| formula | space group | system | theory | result |
|---|---|---|---|---|
| Zr$_{2}$Hf$_{8}$C$_{7}$N | P1 | pair in the close arrangement | r2SCAN+SOC | DOS near E$_{F}$ (about ±0.4 eV) 0.288 states/eV per atom |
| Al$_{3}$IrMg$_{2}$ | P6$_{3}$/mmc | neutral Ir-on-Al antisite, supercell of 36 atoms | LAK | DOS near E$_{F}$ (about ±0.4 eV) 0.376 states/eV per atom |
| Hg$_{3}$MgSe$_{2}$Te$_{2}$ | Cmm2 | As-for-Se substitution, 1 out of 8 | PBEsol | substitution energy 1.4 eV |
| (010)-oriented CoY$_{2}$Si$_{2}$ surface | C2/m | 4.1 Å thick | HSE06 | work function φ 3.5 eV |